{"formula": "YOs₂ intermetallic", "sg": "Fd3̄m, No. 227", "xc": "PBEsol", "bulk modulus K [GPa]": 228}